First-principles data

compound & space group & theory & result \\
\hline
MgTiWO$_{6}$ & R3 & r²SCAN & optical dielectric constant 5.03; lowest optical phonon frequency ω$_{opt}$(Γ) 174 cm^-1; highest Γ-point phonon frequency including LO–TO splitting 949 cm^-1; mean wavenumber of the polar vibrational modes 220 cm^-1 \\
AlCrV$_{2}$O$_{8}$ & P$\bar{1}$ & HSE06, on the structure from r2SCAN+U & optical dielectric constant 4.97 \\
Li$_{5}$Nb$_{5}$WO$_{18}$ & P1 & r2SCANh & optical dielectric constant 3.94; lowest optical phonon frequency ω$_{opt}$(Γ) 77 cm^-1; highest Γ-point phonon frequency including LO–TO splitting 882 cm^-1 \\
NaNbO3 & R3c & r²SCAN & optical dielectric constant 4.77; lowest optical phonon frequency ω$_{opt}$(Γ) 100 cm^-1; highest Γ-point phonon frequency including LO–TO splitting 916 cm^-1; mean wavenumber of the polar vibrational modes 154 cm^-1 \\
La$_{6}$O$_{8}$(O$_{2}$) & P$\bar{3}$1m & r²SCAN & optical dielectric constant 4.33; lowest optical phonon frequency ω$_{opt}$(Γ) -106 cm^-1; highest Γ-point phonon frequency including LO–TO splitting 981 cm^-1 \\
Gd$_{2}$AlSbO$_{7}$ & Imma & HSE06, on the structure from r2SCAN & optical dielectric constant 3.85 \\
Ag$_{2}$TaNbO$_{6}$ & R3 & HSE06 & optical dielectric constant 5.31; lowest optical phonon frequency ω$_{opt}$(Γ) 68 cm^-1; highest Γ-point phonon frequency including LO–TO splitting 930 cm^-1 \\
ilmenite-type zinc metasilicate & R$\bar{3}$ & r²SCAN & optical dielectric constant 3.54; lowest optical phonon frequency ω$_{opt}$(Γ) 147 cm^-1; highest Γ-point phonon frequency including LO–TO splitting 918 cm^-1; mean wavenumber of the polar vibrational modes 254 cm^-1 \\
Hf$_{2}$O(SO$_{4}$)$_{3}$ & R$\bar{3}$c & r²SCAN & optical dielectric constant 2.90; lowest optical phonon frequency ω$_{opt}$(Γ) 61 cm^-1; highest Γ-point phonon frequency including LO–TO splitting 1249 cm^-1 \\
TiOTe & P2$_{1}$3 & r2SCAN+U & optical dielectric constant 18.55; lowest optical phonon frequency ω$_{opt}$(Γ) 89 cm^-1; highest Γ-point phonon frequency including LO–TO splitting 433 cm^-1 \\
OSSb$_{2}$Se & C2/m & HSE06+D3 & optical dielectric constant 9.89; lowest optical phonon frequency ω$_{opt}$(Γ) 28 cm^-1; highest Γ-point phonon frequency including LO–TO splitting 640 cm^-1; in-plane birefringence Δn 0.483 \\
ordered ZnSe$_{0.75}$S$_{0.25}$ & P$\bar{4}$3m & r2SCANh & optical dielectric constant 5.82; lowest optical phonon frequency ω$_{opt}$(Γ) 76 cm^-1; highest Γ-point phonon frequency including LO–TO splitting 309 cm^-1 \\
Ca$_{7}$(CN$_{2}$)$_{3}$F$_{8}$ & C2/m & r2SCANh & optical dielectric constant 2.61; lowest optical phonon frequency ω$_{opt}$(Γ) 31 cm^-1; highest Γ-point phonon frequency including LO–TO splitting 2197 cm^-1 \\
yttrium tungstate (Y$_{2}$W$_{3}$O$_{12}$) & C2/c & r2SCAN0 & optical dielectric constant 2.94; lowest optical phonon frequency ω$_{opt}$(Γ) -25 cm^-1; highest Γ-point phonon frequency including LO–TO splitting 1046 cm^-1 \\
Na$_{3}$Li$_{2}$Cu$_{3}$Ti$_{4}$O$_{12}$ & P$\bar{1}$ & r2SCAN+U & optical dielectric constant 4.95; lowest optical phonon frequency ω$_{opt}$(Γ) 72 cm^-1; highest Γ-point phonon frequency including LO–TO splitting 774 cm^-1; wavenumber of the lowest infrared-active vibration 141 cm^-1; birefringence in the static limit 2.45 \\
beta-chromium orthophosphate & Cmcm & PBEsol+U & optical dielectric constant 4.11; lowest optical phonon frequency 191 cm^-1; highest Γ-point phonon frequency including LO–TO splitting 1176 cm^-1; polar coupling factor 1/ε(∞) − 1/ε(0) 0.121 \\